W₃MoSe₃Te₅ (P3m1), Sb replacing W (next to 6 Se), sublattice concentration 1/9; optB88-vdW (remark: doubtful: it includes the strain energy of another functional's geometry); substitutional energy: 2.38 eV
ScPt₆In (P4/mmm), Cd replacing In, sublattice concentration 1/4; MACE-MPA-0 (machine-learned potential); substitutional energy: 0.75 eV
barium zirconate (BaZrO₃) (I4/mcm), H replacing O (6-fold site), sublattice concentration 1/24; SevenNet-l3i5 (machine-learned potential); substitutional energy: 4.44 eV
Ba₂SrMgO (P4/mmm), Y replacing Ba, sublattice concentration 1/12; r²SCAN; substitutional energy: -0.22 eV
Cu3Au-type PtCu₃, Ca replacing Pt, sublattice concentration 1/8; BEEF-vdW (remark: doubtful: it includes the strain energy of another functional's geometry); substitutional energy: 0.96 eV
Mo3S3I (R-3), Se substituting for I, 1 in 4; r2SCAN-L (remark: doubtful: it includes the strain energy of another functional's geometry); substitutional energy: 0.15 eV
MgCd₆Se₃Te₄ (R3m), Bi replacing Cd (site 5 of 6), sublattice concentration 1/18; r²SCAN; substitutional energy: 1.94 eV
SnGe₅SeTe₅ (P1), Cu replacing Sn, sublattice concentration 1/4; optB88-vdW (remark: doubtful: it includes the strain energy of another functional's geometry); substitutional energy: 0.98 eV
pyrite-type MgSe2 (Pa-3), Br substituting for Se, 1 in 16; r²SCAN; substitutional energy: 0.00 eV
LaCoC₂ (Amm2), Rh replacing Co, sublattice concentration 1/8; LDA (remark: doubtful: it includes the strain energy of another functional's geometry); substitutional energy: 0.12 eV
B2 PdCu (Pm-3m), Ag substituting for Pd, 1 in 16; PET-MAD-S 1.6 (machine-learned potential); substitutional energy: 0.37 eV
Mg₉In₂Al (P4/mmm), Ga replacing Mg (site 1 of 4), sublattice concentration 1/36; r2SCAN+SOC (remark: doubtful: it includes the strain energy of another functional's geometry); substitutional energy: -0.08 eV
Y₂Pd₆Sb₃ (P31m), Sn replacing Sb, sublattice concentration 1/9; r²SCAN; substitutional energy: 0.17 eV
Zr2CrZn (P4/mmm), Ni substituting for Cr, 1 in 8; r²SCAN; substitutional energy: -3.22 eV
BaCa2MgSe4 (Cmcm), Te substituting for Se (next to 4 Ca), 1 in 16; LDA (remark: doubtful: it includes the strain energy of another functional's geometry); substitutional energy: 0.71 eV
Cd₄Hg₃Te₇ (C2), vanadium replacing Cd (site 3 of 4), sublattice concentration 1/8; PBEsol; substitutional energy: 1.62 eV
Ga5AlAsSb5 (P3m1), Ge substituting for Ga (site 2 of 5), 1 in 15; r²SCAN; substitutional energy: 1.10 eV
Co₂Al₅ (P6₃/mmc), Cu replacing Co (6-fold site), sublattice concentration 1/8; AM05 (remark: doubtful: it includes the strain energy of another functional's geometry); substitutional energy: 1.49 eV
Ta₃Ru (Fm3̄m), Ag replacing Ru, sublattice concentration 1/8; PBEsol (remark: doubtful); substitutional energy: 2.28 eV
HfSn3S2Se6 (Pm), Te substituting for S (next to 3 Sn), 1 in 8; SOGGA (remark: doubtful: it includes the strain energy of another functional's geometry); substitutional energy: 0.57 eV
trirutile Ta₂VO₆, Nb replacing Ta, sublattice concentration 1/8; r²SCAN (remark: not the ground state); substitutional energy: 0.64 eV
Pd₂Cu₂Sn (C2/m), Pt replacing Pd, sublattice concentration 1/12; SevenNet-l3i5 (machine-learned potential); substitutional energy: 0.05 eV
SrSnSeTe (Pmm2), La replacing Sr, sublattice concentration 1/8; r²SCAN; substitutional energy: 0.37 eV
MgTl₂MnF₆ (Fm3̄m), Cl replacing F, sublattice concentration 1/18; PBEsol; substitutional energy: 2.44 eV
TiSiC₂ (P3m1), B replacing Si, sublattice concentration 1/9; PET-OMat-S (machine-learned potential); substitutional energy: 2.56 eV
ferric chloride (FeCl₃) (P1), Zn replacing Fe (site 1 of 2), sublattice concentration 1/8; r2SCAN+D3(BJ) (remark: doubtful: it includes the strain energy of another functional's geometry); substitutional energy: 1.16 eV
BaCuBiSe3 (P-1), Co substituting for Cu, 1 in 6; HSE06 (remark: doubtful: it includes the strain energy of another functional's geometry); substitutional energy: -0.02 eV
Ti₃NbN₄ (Pm3̄m), Zr replacing Ti, sublattice concentration 1/12; PBEsol; substitutional energy: 0.28 eV
dihafnium silicide (Hf₂Si) (I4/mcm), Cu replacing Hf, sublattice concentration 1/16; OFR2 (remark: doubtful: it includes the strain energy of another functional's geometry); substitutional energy: 2.67 eV
Na₂AgSbBr₆ (R3), Te replacing Br (site 1 of 2), sublattice concentration 1/24; PBEsol (remark: doubtful); substitutional energy: 2.12 eV
La₉AlSn₂ (P4/mmm), Sb replacing Sn, sublattice concentration 1/4; r²SCAN; substitutional energy: -0.63 eV
potassium germanium chloride (KGeCl₃) (P2₁/m), In replacing Ge, sublattice concentration 1/6; HSE06; substitutional energy: 0.10 eV